Calculated properties

| compound | case | functional | remark | result |
|---|---|---|---|---|
| HfO$_2$(001) (monoclinic, hydroxylated, bridging OH at 7.6 nm⁻²) | B atom (bonded to 3 Cl, and to O of the surface) of intact adsorbed BCl3, adsorption density 0.95 nm⁻² | r2SCAN ΔSCF on r2SCAN+rVV10 geometries | its lab check passed, but had no case like this | B 1s core-level binding energy (CLBE, from the surface's pre-adsorption vacuum level, aligned to one measured peak) 197.98 eV |
| amorphous oxide of In and Ga in the atomic ratio 3:1 | O atom (bonded to 3 In and 1 Ga; 3.09 Å from the defect) at an O vacancy holding one H (charge +1; as H on metal; the missing O was bonded to 3 In and 1 Ga; nearest metals In at 2.1 Å, In at 2.1 Å, Ga at 2.4 Å, In at 2.6 Å and In at 3.6 Å) | r2SCAN | such values missed their lab check; a learned potential made the glass | NQCC C_Q for ¹⁷O 2.74 MHz; asymmetry parameter η of the electric field gradient tensor 0.71 |